Computed values

The complex formed by a fluorine interstitial defect and a vanadium-for-silicon substitution in 4H-CSi (4H polytype, charge -1, spin 1/2, on the hexagonal site of Si, about Cs symmetry, nucleus: C with 3 Si at 1.85 to 1.87 Å and 1 V at 1.99 Å, 1.99 Å from the atom with the most spin) was studied in HSE06 hybrid DFT (remark: a mean over unlike nuclei or directions), where its principal ¹³C hyperfine coupling constant of smallest magnitude equals -14.4 MHz, its A(¹³C) principal value (second largest in magnitude) equals -15.6 MHz, its ¹³C hyperfine tensor eigenvalue with the largest absolute value equals -18.9 MHz and its core spin-polarisation contribution to the ¹³C Fermi contact term equals 2.30 MHz.